First-principles data

m-HfO2, C incorporated on the O sublattice next to In incorporated on the Hf sublattice (C(O)–In(Hf)), charge 0, spin 1/2, on the O site with 3 Hf at a mean 2.08 Å, about C1 symmetry, nucleus: O with 4 Hf at 2.12 to 2.26 Å, 2.64 Å from the atom with the most spin
functional: r2SCAN on HSE06 geometries
electric quadrupole interaction constant eQV_zz/h of O-17: -0.81 MHz
local spin population from Voronoi analysis: 0.023 electrons